Calculated properties

Within DFT (r2SCAN), Sc$_5$In$_2$Bi in I4/mcm, #140 is found to have a magnitude of C$_Q$(Bi) of 266 MHz and a maximum bismuth nuclear quadrupole resonance (NQR) frequency of 44.4 MHz.